crystal  system  method  remark  ε(0/-2) − E_VBM, Si [eV]  E_CBM(Si) − ε(0/-2) [eV]  E(0/-2) − EV, with EV of amorphous SiO2 [eV]  (0/-2) charge transition level below the CBM of amorphous SiO2 [eV]  E(0/-2) − EV, with EV of amorphous HfO2 [eV]  (0/-2) charge transition level below the CBM of amorphous HfO2 [eV]
O interstitial near the interfaces of a HfO2/SiO2/Si(001) gate stack  d = 0.6 Å into Si from interface 1, upper SiO2/Si(001) face, 2-fold Si coordination for q = 0, 2-fold for q = -2  HSE06  one site in one model; one charge is only metastable; not converged with the cell's size; this method missed its lab check  2.57  -1.45  6.53  0.94  5.77  -0.22